DFT results

Within r²SCAN, Pd7Pt2 (P-31m) is found to have a Pd spin moment magnitude (with SOC) of 0.24 μ_B, a Pt spin moment magnitude (with SOC) of 0.22 μ_B and a net spin moment with SOC of 2.02 μB per formula unit.
TlHgNpBr6 (P312) was studied in r2SCAN+rVV10, where its Np spin moment magnitude (with SOC) equals 3.57 μ_B.
Rb2CaPaTe4 (P2/m) was studied in r2SCAN+rVV10, where its Pa spin moment magnitude (with SOC) equals 0.97 μ_B.
Within r²SCAN, CrMn2Ir (P4/mmm) is found to have a Cr spin moment magnitude (with SOC) of 3.15 μ_B, a Mn spin moment magnitude (with SOC) of 3.68 μ_B, an Ir spin moment magnitude (with SOC) of 0.48 μ_B and a net spin moment with SOC of 4.53 μB per formula unit.
TaMoS4 (Pm) was studied in r2SCAN+rVV10, where its Mo spin moment magnitude (with SOC) equals 0.24 μ_B.
Ba6AmCl2F12 (P-6) was studied in r²SCAN, where its Am spin moment magnitude (with SOC) equals 6.02 μ_B and its net spin moment with SOC equals 6.87 μB per formula unit.
Within r2SCAN+U, RbTl2UI8 (P-1) is found to have a U spin moment magnitude (with SOC) of 1.45 μ_B.
Within r²SCAN, ScCoSb (P63mc) is found to have a Co spin moment magnitude (with SOC) of 1.13 μ_B.
Ni2Pt6Au (C2/m) was studied in r²SCAN, where its Ni spin moment magnitude (with SOC) equals 1.18 μ_B.
RaNi2F6 (P-31m) was studied in r2SCAN+U, where its Ni spin moment magnitude (with SOC) equals 1.75 μ_B.
Na2SrNpO4 (P2/m) was studied in r²SCAN, where its Np spin moment magnitude (with SOC) equals 2.42 μ_B and its net spin moment with SOC equals 2.87 μB per formula unit.
Ag6SnF12 (R-3) was studied in r²SCAN, where its Ag spin moment magnitude (with SOC) equals 0.21 μ_B and its net spin moment with SOC equals 1.94 μB per formula unit.